solid C9H27Ge3P (SMILES [CH3][Ge]([CH3])([CH3])[P]([Ge]([CH3])([CH3])[CH3])[Ge]([CH3])([CH3])[CH3]), molecular solid in P21/c, primitive cell of 4 formula units, assumed to pack like the corresponding silicon compound by r2SCAN+rVV10//rev-vdW-DF2 (remark: the same calculation in rev-vdW-DF2 missed its lab check on differences between like compounds) => solid-to-gas enthalpy change at 298 K 86.9 kJ mol⁻¹
solid Mn(C14H23)2 (C14H23 has SMILES CC(C)c1cc(C(C)C)c(C(C)C)[cH-]1), molecular crystal, space group P-1, 1 formula unit per primitive cell by rev-vdW-DF2 (remark: this method missed its lab check on differences between like compounds; this functional's sublimation energies depend on the pseudopotentials) => solid-to-gas enthalpy change at 298 K 147.9 kJ mol⁻¹
solid Pd(C8H8F6NO2)2 (C8H8F6NO2 has SMILES COCCN=C(C=C([O-])C(F)(F)F)C(F)(F)F), molecular crystal in P1̄ with Z = 2 in the primitive cell, ordered approximant of a disordered structure by r2SCAN+rVV10//rev-vdW-DF2 (remark: the same calculation in rev-vdW-DF2 missed its lab check on differences between like compounds) => solid-to-gas enthalpy change at 298 K 160.1 kJ mol⁻¹
solid In(tBu)3, crystal of discrete molecules packed in P21/c, 4 f.u. in the primitive cell by rev-vdW-DF2 (remark: this method missed its lab check on differences between like compounds; this functional's sublimation energies depend on the pseudopotentials) => solid-to-gas enthalpy change at 298 K 90.2 kJ mol⁻¹